First-principles data

compound, space group, method, net magnetic moment [μB per atom]
Rh4Pd3, R-3m, DFT (PBEsol), 0.00
Zn4TeS3, R3m, DFT (r2SCAN), 0.00
Sr2Cu2ThS5, C2/m, DFT (r2SCAN), 0.00
Fe5Rh4Al, Amm2, DFT (r2SCAN), 1.84